Computed values

According to MACE-MPA-0 (machine-learned potential), YLaSi2O7 (C2) has a volume of 14.1 Å³/atom.
According to PET-OMAD-S (machine-learned potential), GeTeSe4 (Cmmm, no. 65) (external pressure of 6 GPa) has a volume of 23.9 Å³/atom.
According to GFN1-xTB (tight binding), Ga3AlN4 (Pm) (+2% biaxial strain in the (001) plane) has a volume of 13.2 Å³/atom.
At the GGA-PBEsol level, CdGeAs2 (Aem2) (+0.8% biaxial strain in the (100) plane) shows a volume of 25.4 Å³/atom.